Calculations on Al$_4$In$_2$N$_5$As in P1, no. 1 with PBEsol yield an energy of mixing ΔE$_{mix}$ (reference states: In$_6$N$_5$As and Al$_6$N$_5$As, both in space group P31m) of 19.78 meV/atom.